First-principles data

| Formula | System | Theory | Remark | ΔEB(O 1s, initial state) with respect to the pristine-film O average [eV] | Change in the atom's initial-state O 1s binding energy on introducing the defect [eV] |
|---|---|---|---|---|---|
| a-InGaZnO4 at a low density of 5.53 g/cm³ | O atom (bonded to 2 In, 1 Ga and 1 Zn; to 2 In and 1 Ga without the defect; 3.43 Å from the defect) at an O vacancy holding one H (charge +1; as H on metal; the missing O was bonded to 3 Ga and 1 Zn; nearest metals Ga at 2.1 Å, Zn at 2.2 Å, Ga at 2.4 Å, Ga at 2.5 Å and Ga at 3.1 Å) | r2SCAN meta-GGA | not checked against measurements; a learned potential made the glass; the structure isn't a minimum in HSE06; without the cell's charged background, about 0.2 eV higher per unit of positive charge; with the core hole its sign may differ | 0.06 | 0.37 |